crystal, symmetry, case, functional, remark, surface energy σ [J/m^2]
Zn5Hf4Ca(110) surface, P4/mmm, thickness t = 9.4 Å, r²SCAN, -, 1.53
Zn2Ag3Sc(10-10) surface, P63/mmc, thickness t = 7.7 Å, HSE06, doubtful: it includes the strain energy of another functional's geometry, 1.08
Sr2AuSb, Fm-3m, "(110) surface, 11.0 Å film", r²SCAN, -, 0.57
Ga3In2AsSb4(11-20) surface, R3m, thickness t = 6.6 Å, r²SCAN, -, 0.53
CoBaF6(11-20) surface, R-3m, thickness t = 7.3 Å, PBEsol, doubtful, 0.22
CuAgCo2(100) surface, I4/mmm, thickness t = 7.1 Å, PBEsol, -, 1.79
Ni6Ta7(10-11) surface, R-3m, thickness t = 8.3 Å, PBEsol, -, 3.08
Zr2HfCN2(100) surface, I4/mmm, thickness t = 9.7 Å, PET-OMat-S (machine-learned potential), -, 2.66
Ga2CoFe4(0001) surface, R-3m, thickness t = 5.8 Å, PET-OMat-S (machine-learned potential), -, 2.18
Au5Ba(10-10) surface, P6/mmm, thickness t = 4.0 Å, HSE06, doubtful: it includes the strain energy of another functional's geometry, 0.89
AgW6(10-11) surface, R-3, thickness t = 7.8 Å, EAM (force field), -, 2.66
Al3Ni2Pd(101) surface, P4/mmm, thickness t = 8.3 Å, PBEsol, -, 2.21
VTi2Ge2(101) surface, P4/mbm, thickness t = 10.8 Å, PBEsol, -, 2.31
BiPdYb(110) surface, F-43m, thickness t = 7.0 Å, r²SCAN, -, 0.95
HgZnSe2, Cm, "(010) surface, 10.3 Å film", r²SCAN, -, 0.28
Sn2Ge3SeTe4, Imm2, "(100) surface, 8.4 Å film", SevenNet-0 (machine-learned potential), -, 0.19
ZnCuLa4(110) surface, P4/mmm, thickness t = 5.2 Å, HSE06, doubtful: it includes the strain energy of another functional's geometry, 0.76
AlIn2Sb3(100) surface, Pmmn, thickness t = 12.5 Å, SOGGA, -, 0.53
Pt2Co(110) surface, I4/mmm, thickness t = 7.6 Å, HSE06, doubtful: it includes the strain energy of another functional's geometry, 2.00
In4Pd(101) surface, P4/nbm, thickness t = 8.5 Å, PBEsol, -, 0.72
FeYGe(100) surface, I4/mmm, thickness t = 8.0 Å, r²SCAN, doubtful: it includes the strain energy of another functional's geometry, 1.47
AlGaTi4N2(11-20) surface, P-6m2, thickness t = 7.4 Å, r²SCAN, -, 2.33
Cs2TeCl4Br2(100) surface, I4/mmm, thickness t = 15.1 Å, PBEsol+D3(BJ), doubtful: it includes the strain energy of another functional's geometry, 0.22
MnNi3, R-3m, "(0001) surface, 4.0 Å film", r²SCAN, -, 2.09
HgAsP, R3m, "(11-20) surface, 8.7 Å film", PBEsol, -, 0.49
PdIrBaO6(11-20) surface, P312, thickness t = 7.8 Å, MACE-MPA-0 (machine-learned potential), -, 0.80
SnNi2U(110) surface, Fm-3m, thickness t = 6.8 Å, LDA, doubtful: it includes the strain energy of another functional's geometry, 1.72
AlIn2P3(010) surface, Cm, thickness t = 12.2 Å, HSE06, -, 0.79
Au2Pd8Te(110) surface, C2/m, thickness t = 7.8 Å, PBEsol, -, 1.65
MoSi2-type Al2Os(001) surface, -, thickness t = 16.6 Å, PET-MAD-S 1.6+D3(BJ) (machine-learned potential), -, 2.30
NbZr3C2N2(11-20) surface, P-6m2, thickness t = 7.9 Å, PBEsol, -, 3.17
Ir2LaSrGe4(010) surface, Amm2, thickness t = 4.4 Å, PBEsol, -, 1.06